Crystal, Symmetry, Case, Functional, Remark, Formation energy per atom [eV per atom]
cubic intermetallic TiRhCoCd, F-43m, -, HSE06, -, -0.24
tetragonal intermetallic HfTiIn4Al6, I-42m, -, HSE06, -, -0.11
orthorhombic MnGaSi (manganese gallium silicide), Pnma, -, PBEsol, -, -0.29
GaAl3N3As, P3m1, -, HSE06, doubtful: it includes the strain energy of another functional's geometry, -0.75
Ga2AlN3, Cm, Cm order with 50% unlike pairs, PBEsol, -, -0.92
tetragonal intermetallic LaAu4Ga3, P4/mmm, -, HSE06, -, -0.49
orthorhombic ScAgHfTe4 (scandium silver hafnium telluride), Imma, -, r²SCAN, -, -0.96
CdZn6Se7, R3m, -, r²SCAN, -, -0.82
cubic Ca3ZnO (calcium zinc oxide), Pm-3m, -, r²SCAN, -, -1.33
MnNi2, Cm, -, SevenNet-0 (machine-learned potential), -, -0.07
UZn2Ge2, I4/mmm, -, HSE06, doubtful: it includes the strain energy of another functional's geometry, -0.31
orthorhombic intermetallic Al4Ru2CoCu, Amm2, -, r²SCAN, -, -0.64